DFT results

Formula; Space group; Theory; Result; measured
YB4; #127; r²SCAN; "D_calc 4.33 g/cc; energy above the convex hull of competing phases -115 meV/atom; atomization energy per atom 6.44 eV/atom; N(EF) 0.10 per eV per atom"; density 4.36 g/cm³ (tetragonal, theoretical density)
BaInNb2N5; P212121; r²SCAN; "D_calc 5.27 g/cc; energy above the convex hull of competing phases 79 meV/atom; atomization energy per atom 5.46 eV/atom"; -
MgBeS2; #156; r2SCAN+rVV10; "D_calc 2.43 g/cc; energy above the convex hull of competing phases 176 meV/atom; atomization energy per atom 4.26 eV/atom"; -
ordered MnSn0.5Ge0.5; #4; r²SCAN; "D_calc 7.40 g/cc; energy above the convex hull of competing phases 165 meV/atom; atomization energy per atom 3.37 eV/atom; N(EF) 0.52 per eV per atom"; -
Fe3Mo2F15; C2/m; r2SCAN+U; D_calc 3.13 g/cc; -
NiCo3S4; P-3m1; r2SCAN+rVV10; "D_calc 5.39 g/cc; energy above the convex hull of competing phases 27 meV/atom; atomization energy per atom 4.50 eV/atom; N(EF) 0.38 per eV per atom"; -
GeSeS3; #1; r2SCAN+rVV10; "D_calc 3.29 g/cc; energy above the convex hull of competing phases 17 meV/atom; atomization energy per atom 3.42 eV/atom"; -
ZnAu3GaSe4; P1; r2SCAN+rVV10; "D_calc 8.12 g/cc; energy above the convex hull of competing phases 147 meV/atom; atomization energy per atom 3.27 eV/atom"; -